{"formula": "bare Pd(111) slab", "case": "surface Pd atom (bonded to 9 Pd, and to Hf of the adsorbate; level with the adsorbate-free surface's top heavy atom; one of 3 alike) beside intact adsorbed HfCl4, θ = 0.95 nm⁻²", "xc": "RPBE ΔSCF on r²SCAN+rVV10 geometries", "remark": "its lab check passed, but had no case like this", "E_B(Pd 3d5/2) (E_F = 0, calibrated to one experimental line) [eV]": 335.23, "palladium 3d5/2 core-electron binding energy shift (ΔCEBE) from the same level in the substrate [eV]": 0.14}